According to DFT (r2SCAN), HfTiZnCu (P4mm) has an E_form of -0.15 eV atom⁻¹.
At the hybrid DFT (HSE06) level, tetragonal HfPdGa2 (P4/mmm, #123) shows a calculated band gap of 0.00 eV.